compound, symmetry, system, functional, remark, result
TiSi, #62, "molybdenum impurity atoms dissolved, chemical-potential range limited by precipitation of the pure elements or by vacancies forming spontaneously, without other compounds as competing phases", r2SCAN, not checked against measurements, "activation energy for interstitial diffusion at equilibrium under Ti-rich conditions, referenced to the most stable site 5.18 eV; activation energy for interstitial diffusion at equilibrium under Si-rich conditions, referenced to the most stable site 6.79 eV"
TiC, Fm-3m, "dissolved V, rich limits set by the pure elements or spontaneous vacancies, ignoring other compounds", r2SCAN, not checked against measurements, "activation energy for interstitial diffusion at equilibrium under Ti-rich conditions, referenced to the most stable site 8.14 eV; activation energy for interstitial diffusion at equilibrium under C-rich conditions, referenced to the most stable site 8.94 eV"
MoP, P-6m2, "dissolved V, rich limits set by the pure elements or spontaneous vacancies, ignoring other compounds", optB86b-vdW on r²SCAN geometries, not checked against measurements, "activation energy for interstitial diffusion at equilibrium under Mo-rich conditions, referenced to the most stable site 6.12 eV; activation energy for interstitial diffusion at equilibrium under P-rich conditions, referenced to the most stable site 7.49 eV"
MoN, Pnma, "dissolved Be, rich limits set by the pure elements or spontaneous vacancies, ignoring other compounds", optB86b-vdW on r²SCAN geometries, "not checked against measurements; the perfect host can distort, which makes this less sure; this route is in doubt", "activation energy for interstitial diffusion at equilibrium under Mo-rich conditions, referenced to the most stable site 4.59 eV; activation energy for interstitial diffusion at equilibrium under N-rich conditions, referenced to the most stable site 5.66 eV"
ZrC, Fm-3m, "dissolved Ta, rich limits set by the pure elements or spontaneous vacancies, ignoring other compounds", r2SCAN, not checked against measurements, "activation energy for interstitial diffusion at equilibrium under Zr-rich conditions, referenced to the most stable site 10.81 eV; activation energy for interstitial diffusion at equilibrium under C-rich conditions, referenced to the most stable site 11.95 eV"
RuSi, #221, "titanium impurity atoms dissolved, chemical-potential range limited by precipitation of the pure elements or by vacancies forming spontaneously, without other compounds as competing phases", PBEsol on r²SCAN geometries, not checked against measurements, "activation energy for interstitial diffusion at equilibrium under Ru-rich conditions, referenced to the most stable site 9.35 eV; activation energy for interstitial diffusion at equilibrium under Si-rich conditions, referenced to the most stable site 8.43 eV"
ZrN, Fm-3m, "dissolved Cd, rich limits set by the pure elements or spontaneous vacancies, ignoring other compounds", r2SCAN, not checked against measurements, "activation energy for interstitial diffusion at equilibrium under Zr-rich conditions, referenced to the most stable site 9.55 eV; activation energy for interstitial diffusion at equilibrium under N-rich conditions, referenced to the most stable site 11.77 eV"
ZrSi2, #63, "aluminum impurity atoms dissolved, chemical-potential range limited by precipitation of the pure elements or by vacancies forming spontaneously, without other compounds as competing phases", RPBE on r²SCAN geometries, not checked against measurements, "activation energy for interstitial diffusion at equilibrium under Zr-rich conditions, referenced to the most stable site 4.73 eV; activation energy for interstitial diffusion at equilibrium under Si-rich conditions, referenced to the most stable site 3.90 eV"